Simulation summary

Pt<sub>2</sub>Au<sub>3</sub> (R-3m), (10-11) facet, film thickness 4.9 Å / GGA-PBEsol / work function: 5.8 eV
Lu2Ni2In, (100) film, about 7 Å thick / BEEF-vdW / work function: 3.5 eV